DFT results

Re5Ga in Cmmm
functional: r2SCAN meta-GGA
longest Re bond length in the first coordination shell: 2.825 Å